{"compound": "tetragonal Ti5In4Al", "space_group": "P4/mmm", "method": "r²SCAN", "volume [Å³ per atom]": 18.3}
{"compound": "monoclinic Ag4Cu3", "space_group": "C2/m", "method": "MACE-MPA-0 (machine-learned potential)", "volume [Å³ per atom]": 15.5}